We ran DD-PBE0 on HSE06 geometries on the B-Mg pair (B_Si–Mg_Si) in 4H-CSi (4H polytype, charge -1, spin 1, on the quasi-cubic site of Si and the quasi-cubic site of Si, about C1 symmetry, nucleus: Mg with 4 C at 2.08 to 2.16 Å, part of the defect, 2.16 Å from the atom with the most spin) (remark: the ground state is unsure; the isotropic part lacks core polarization) and found that its ²⁵Mg Fermi contact term a_iso is 2.85 MHz and its ²⁵Mg axial hyperfine parameter b (A∥ = a + 2b) is 1.65 MHz.
When B on Mg's site next to Ti on Mg's site in MgO (Fm-3m) (charge 0, spin 3/2, about C1 symmetry, nucleus: Mg with 6 O at 2.02 to 2.12 Å and 1 B at 2.53 Å, 4.26 Å from the atom with the most spin) is calculated with r2SCAN on HSE06 geometries (remark: a state with opposed spins is lower; the ground state is unsure; the isotropic part lacks core polarization), the ²⁵Mg Fermi contact term a_iso is -1.36 MHz and the ²⁵Mg axial hyperfine parameter b (A∥ = a + 2b) is -0.07 MHz.
We ran r2SCAN on HSE06 geometries on Mg on Ga's site next to a vacancy of As in zinc-blende GaAs (F-43m) (charge +1, spin 1/2, about C3v symmetry, nucleus: Mg with 3 As at 2.55 to 2.56 Å, part of the defect, 4.09 Å from the atom with the most spin) (remark: this charge is never the stable one; not fully relaxed; the isotropic part lacks core polarization) and found that its ²⁵Mg Fermi contact term a_iso is -4.13 MHz and its ²⁵Mg axial hyperfine parameter b (A∥ = a + 2b) is -1.22 MHz.
When Mg on B's site next to a vacancy of N in BN (F-43m) (charge +1, spin 1/2, about C3v symmetry, nucleus: Mg with 3 N at 1.91 Å, part of the defect, 2.48 Å from the atom with the most spin) is calculated with r2SCAN on HSE06 geometries (remark: the isotropic part lacks core polarization), the ²⁵Mg Fermi contact term a_iso is -43.9 MHz and the ²⁵Mg axial hyperfine parameter b (A∥ = a + 2b) is -5.24 MHz.
When the Mg-H pair (Mg_Hf–H_i) in HfO2 (Pca21, orthorhombic) (charge 0, spin 1/2, about C1 symmetry, nucleus: Mg with 7 O at 2.05 to 2.41 Å and 1 H at 2.16 Å, part of the defect, 2.1 Å from the atom with the most spin) is calculated with r2SCAN on HSE06 geometries (remark: this charge is never the stable one; the electron may be partly the host's own; the isotropic part lacks core polarization), the ²⁵Mg Fermi contact term a_iso is 2.77 MHz and the ²⁵Mg axial hyperfine parameter b (A∥ = a + 2b) is -0.17 MHz.
We ran hybrid DFT (HSE06) on the Mg-F pair (Mg_Ga–F_i) in wurtzite GaN (P63mc, hexagonal) (charge -1, spin 1/2, about Cs symmetry, nucleus: Mg with 1 F at 1.85 Å and 3 N at 2.00 to 2.04 Å, part of the defect, 2.88 Å from the atom with the most spin) (remark: the isotropic part lacks core polarization) and found that its ²⁵Mg Fermi contact term a_iso is 1.31 MHz and its ²⁵Mg axial hyperfine parameter b (A∥ = a + 2b) is -0.21 MHz.
We ran DD-PBE0 on HSE06 geometries on the Be-Mg pair (Be_C–Mg_C) in diamond (C) (charge +1, spin 1/2, about Cs symmetry, nucleus: Mg with 1 Be at 1.91 Å and 8 C at 2.02 to 2.58 Å, part of the defect, 2.02 Å from the atom with the most spin) (remark: the isotropic part lacks core polarization) and found that its ²⁵Mg Fermi contact term a_iso is 5.76 MHz and its ²⁵Mg axial hyperfine parameter b (A∥ = a + 2b) is 2.71 MHz.
We ran hybrid DFT (HSE06) on Ge on Al's site next to Mg on Al's site in α-Al2O3 (R-3c) (charge +1, spin 1/2, about C1 symmetry, nucleus: Mg with 6 O at 1.93 to 2.11 Å, part of the defect, 2.01 Å from the atom with the most spin) (remark: HSE06, which gave the structure, may spread the hole too far; the isotropic part lacks core polarization) and found that its ²⁵Mg Fermi contact term a_iso is 2.02 MHz and its ²⁵Mg axial hyperfine parameter b (A∥ = a + 2b) is -0.51 MHz.
When the Mg-H pair (Mg_Zr–H_i) in monoclinic O2Zr (P21/c, monoclinic) (charge 0, spin 1/2, about C1 symmetry, nucleus: Mg with 6 O at 2.05 to 2.35 Å and 1 H at 2.12 Å, part of the defect, 2.56 Å from the atom with the most spin) is calculated with DD-PBE0 on HSE06 geometries (remark: this charge is never the stable one; the isotropic part lacks core polarization), the ²⁵Mg Fermi contact term a_iso is 1.91 MHz and the ²⁵Mg axial hyperfine parameter b (A∥ = a + 2b) is -0.24 MHz.